We ran PBEsol on a (010)-oriented slab of NbMn (~11 Å slab cut parallel to {110} of the cubic parent structure, with Cr occupying the outermost Mn sites) and found that its mean distance to the nearest neighbour is 2.521 Å, its height between the outermost atoms is 9.096 Å and its distance from a replaced site to the nearest atom of the rest of the film is 2.453 Å.

When the (10-10) Ta2NbC3 surface in P-3m1 (slab thickness = 11.0 Å) is calculated with PBE, the mean distance to the nearest neighbour is 2.125 Å, the distance between the film's outermost nuclei is 9.744 Å and the shortest distance between two atoms is 2.018 Å.

When the (110) BaMnAu2 surface in P4/mmm (slab thickness = 7.3 Å) is calculated with PBEsol, the mean distance to the nearest neighbour is 2.839 Å, the distance between the film's outermost nuclei is 6.009 Å and the shortest distance between two atoms is 2.651 Å.

When the (100) surface of Cd2Hg2ZnS5 in Imm2 (8.1 Å film) is calculated with PBEsol, the mean distance to the nearest neighbour is 2.423 Å, the distance between the film's outermost nuclei is 6.692 Å and the shortest distance between two atoms is 2.288 Å.

We ran PBEsol on the (010) CoNiGeSi surface in Pmc21 (slab thickness = 17.5 Å) and found that its mean distance to the nearest neighbour is 2.274 Å, its distance between the film's outermost nuclei is 16.15 Å and its shortest distance between two atoms is 2.222 Å.

We ran r2SCAN on the (110) zinc-blende ZnSe surface (slab thickness = 12.0 Å) and found that its mean distance to the nearest neighbour is 2.414 Å, its distance between the film's outermost nuclei is 10.37 Å and its shortest distance between two atoms is 2.384 Å.

We ran PBEsol on the (100) ordered RuGe0.5Si0.5 surface in P21 (slab thickness = 4.8 Å) and found that its mean distance to the nearest neighbour is 2.417 Å, its distance between the film's outermost nuclei is 3.285 Å and its shortest distance between two atoms is 2.363 Å.

When a 2D slab of ordered SnS1.5Se0.5 in C2/m (2-layer) is calculated with r2SCAN+D3(BJ), the mean distance to the nearest neighbour is 2.584 Å, the height between the outermost atoms is 9.367 Å and the mean spacing of the layers is 6.066 Å.